Computed values

tetragonal TaRuSr2O6 in P4/mmm | PBE | D_calc 7.045 g/cm³ | average nearest-neighbour interatomic distance 2.134 Å | length of lattice vector a 4.033 Å | c-axis lattice parameter 8.016 Å | avg. NN distance at the Ta site (6 neighbors) 1.998 Å
cubic ordered Sn0.625Ge0.375 in P-43m, (001) biaxial strain, ε = -2.4% | PBEsol | D_calc 5.739 g/cm³ | average nearest-neighbour interatomic distance 2.659 Å | minimum first-shell coordination distance d_min of Sn 2.644 Å | distance from Sn to its farthest first-shell neighbor 2.757 Å | out-of-plane strain ε_⊥ for the (001) orientation 2.302 %